DFT results

Compound; Space group; Case; Functional; Formation energy before geometry optimization [eV]; net magnetic moment change Δμ [μB]
Cu₂HgSnTe₃S; Cm; Vac_Sn× center, Sn-rich; r²SCAN+rVV10; 2.79; 0.0